Computed values

crystal	symmetry	system	measured	method	remark	formation energy per atom [eV/atom]
EuInAl3	Imma	-	-	PBE+U	-	-0.22
SnZrO3	Pm-3m	-	-	PBEsol	-	-2.39
HfTi3Si4	Pmmm	-	-	PBE	doubtful: it includes the strain energy of another functional's geometry	-0.49
Li2CoRhO4	C2/m	-	-	PBE	-	-1.31
Cd2SeTe	P3m1	-	-	LDA	-	-0.43
Ba2HfPbO6	P4/mmm	-	-	PBE	-	-2.52
Mn2FeCo	Pmm2	-	-	RPBE	doubtful: it includes the strain energy of another functional's geometry	0.09
Al3As2Sb	I-4m2	-	-	PET-OMAD-S (machine-learned potential)	-	-0.30
VO2	I4/mmm	spins ferromagnetic	VO2 (P21/c): formation enthalpy = -713 kJ/mol (298 K)	PBEsol	-	-2.36
SrCaHf2O6	Pmm2	-	-	MACE-MPA-0 (machine-learned potential)	-	-3.48
Ta4InTe4Se4	F-43m	-	-	LAK	doubtful: it includes the strain energy of another functional's geometry	-0.58
ZrFeSi	Pnma	-	-	PBE	-	-0.77